Q: What does BEEF-vdW give for a neutral Ca-on-Sn antisite (Ca_{Sn}) (8-fold site) in CaMg4Sn3 in P4/mmm (32-site supercell, all Δμ = 0 relative to the elemental phases) (remark: doubtful: it includes the strain energy of another functional's geometry)?
A: The defect formation enthalpy ΔH_f is 3.28 eV.